Task: estimate the DFT (r2SCAN) result for the (001) surface of Rb2CaH4 (space group I4/mmm) (21.9 Å film).
Answer: CBM depth below vacuum 0.6 eV

Q: What does revPBE give for the (110) surface plane of beta-Lu2Si2O7 (film 10.6 angstroms in thickness)?
A: The CBM depth below vacuum is 1.9 eV.

Q: What does r2SCAN+D3(BJ) give for a sheet of orthorhombic PbO (space group Pmn21, #31) (1 monolayer)?
A: The CBM depth below vacuum is 2.1 eV.

Task: estimate the HSE06@PBE result for a sheet of 3R-WS2 (4 layers thick) (remark: doubtful).
Answer: CBM depth below vacuum 3.6 eV

Q: What does DFT (LDA) give for a sheet of BiSbBr6?
A: The CBM depth below vacuum is 4.4 eV.

Q: What does DFT-PBEsol give for the (100) surface plane of orthorhombic Al2GaSb3 (space group Imm2, #44) (film 4.4 angstroms in thickness)?
A: The CBM depth below vacuum is 3.8 eV.

Task: estimate the DFT-PBE result for the (11-20) surface plane of rhombohedral AlGaO3 (space group R3c, #161) (film 9.8 angstroms in thickness).
Answer: CBM depth below vacuum 4.9 eV

Task: estimate the DFT-PBE result for a (110) film of SiS2 (about 10 Å thick).
Answer: CBM depth below vacuum 4.3 eV

Q: What does DFT (LDA) give for the (11-20) surface plane of rhombohedral ZnCdS2 (space group R3m, #160) (film 6.0 angstroms in thickness)?
A: The CBM depth below vacuum is 4.3 eV.

Q: What does DFT-PBE give for the (100) surface plane of tetragonal MgO (space group P42/mnm, #136) (film 11.1 angstroms in thickness)?
A: The CBM depth below vacuum is 2.5 eV.
When MgO (Fm-3m) is measured, the electron affinity is 0.85 eV.

Q: What does PBE0@PBE give for a sheet of t-SnBaF4 (1 monolayer)?
A: The CBM depth below vacuum is 0.9 eV.

Q: What does PBE+D3(BJ) give for a sheet of monoclinic SnTiHf2S8 (space group Pm, #6) (2 layers thick) (remark: doubtful)?
A: The CBM depth below vacuum is 5.8 eV.

Task: estimate the DFT-PBE result for the (11-20) surface plane of trigonal ZnCdO2 (space group P3m1, #156) (film 5.2 angstroms in thickness).
Answer: CBM depth below vacuum 4.7 eV

Q: What does HSE06@PBE give for the (110) surface plane of double perovskite InNaCs2Cl6 (film 7.4 angstroms in thickness)?
A: The CBM depth below vacuum is 3.2 eV.

Task: estimate the HSE06@PBE result for the (010) surface plane of monoclinic Ge5STe4 (space group Cm, #8) (film 8.3 angstroms in thickness).
Answer: CBM depth below vacuum 3.8 eV

Task: estimate the r2SCAN+rVV10 result for a (110) film of InAs (around 9 angstroms thick, outermost arsenic swapped out for antimony).
Answer: CBM depth below vacuum 3.8 eV